Computed values

formula; symmetry; method; magnetic moment [μB per atom]
lithium orthosilicate; P4̄3m; DFT-HSE06; 0.0
TaMoSe; P4/nmm; rev-vdW-DF2; 0.0
CuCo2S4; Fd-3m; DFT-PBE; 0.0
LuY₂O₃Cl₃; Pmmn; r2SCAN+D4; 0.0
Zr₃FeCo₄; Im3̄m; DFT-r2SCAN; 1.0
NbSeBr₂; C2/m; r2SCAN+rVV10; 0.0
Na₂CaTiO₄; Pmn2₁; r2SCAN+U; 0.0
BaGdFe2O5; Pmma; r2SCAN+U; 0.0
potassium auride oxide; Cmcm; DFT-r2SCAN; 0.0
As4TeSe5; P-1; r2SCAN+rVV10; 0.0
HgTi₂N₂Cl₄; P2₁/c; r2SCAN+rVV10; 0.0
GaSeBr; P3m1; r2SCAN+rVV10; 0.0
Mg₂AlTaN₄; P2/c; DFT-r2SCAN; 0.0
BaAg2SnTe4; I222; DFT-r2SCAN; 0.0
NaMnVO₄; Cmcm; DFT-r2SCAN; 0.0
Li₂MnTeO₆; P3̄1c; DFT-r2SCAN; 0.0
α-manganese dioxide; -; r2SCAN+U; 0.0
Sc₂Ni₂Ge; P4/mbm; DFT-r2SCAN; 0.0
Zn2SiTe4; I-4; DFT-r2SCAN; 0.0
Mn₂Rh₄AlSi; P4/mmm; DFT-PBE; 1.1
CsFeNbO₄; I4̄; r2SCAN+rVV10; 0.0
In₂SiF₆; Fm3̄m; DFT-r2SCAN; 0.0
Ba₂LaCoO; C2/m; DFT-r2SCAN; 0.3
cadmium pyrophosphate; C2/m; DFT-r2SCAN; 0.0